According to HSE06 hybrid DFT, a (11$\bar{2}$0)-oriented Mg$_3$Pd surface [P6$_3$/mmc] (4.6 Å thick film) (remark: doubtful) has a work function of 3.32 eV.
At the r²SCAN+D4 level, Ca$_3$Zn$_4$ [Immm] shows a theoretical band gap of 0.00 eV.
According to r²SCAN+rVV10, Ru$_2$Ir$_3$Co$_2$ [C2/m] has a magnetic moment of 0.58 μB/atom.
At the GGA-PBEsol level, a (001)-oriented orthorhombic GdInO$_3$ surface (8.3 Å thick film) shows an electron affinity of 3.96 eV.
At the GGA-PBEsol level, a (100)-oriented TiPtAuCu surface [I$\bar{4}$m2] (5.8 Å thick film) shows a work function of 4.96 eV.
At the HSE06 hybrid DFT level, La4FeCuCo2Ge8 [Cm] shows a density of states within about 0.4 eV of the Fermi level of 0.304 states/eV per atom.
According to MS-B86bl, a (010)-oriented LaCo$_2$Ga$_5$ surface [Immm] (10.2 Å thick film) has a density of states within about 0.2 eV of the Fermi level of 0.518 states/eV per atom.
According to DD-RSH-CAM, a neutral interstitial H atom in HfGeO$_4$ [I4$_1$/amd] (supercell of 36 atoms) has a theoretical widest gap near the Fermi level of 3.783 eV, a theoretical gap between filled and empty levels of 2.998 eV, a net spin moment of the cell of 1 μB and a largest spin moment on one atom of 0.307 μB.